Computed values

With r2SCAN with spin–orbit coupling, we obtain for PaMnH₆ [R3̄m] a r2SCAN gap with SOC of 0.57 eV.